Computed values

With a collision-limit estimate on r²SCAN-D4//PBE0-D3(BJ), we obtain for the gas-phase reaction FeCpH(CO)2 → FeH(CO)2 + Cp (remark: not checked against measurements; a ground state's spin is unsure) a maximum possible log10 k∞ at 200 °C, k∞ in s⁻¹ of -27.1, a maximum possible log10 k∞ at 300 °C, k∞ in s⁻¹ of -18.3 and a maximum possible log10 k∞ at 400 °C, k∞ in s⁻¹ of -12.2.

With rev-vdW-DF2, we obtain for CH3C overlayer on CoAl(110) with both Al and Co exposed (A = 0.91 nm²) (remark: not checked against measurements; a forced packing, past saturation) an E_f per adsorbate at 9.9 nm⁻² (average, referenced to CH4(g) and H2(g)) of 2.11 eV.